F6 Ge1 Mn1 (R-3, rhombohedral) / HSE06 / computed least direct gap: 5.25 eV
B3 Ga1 S8 Zn2 (P-4, tetragonal) / r2SCAN / formation energy: -0.6 eV per atom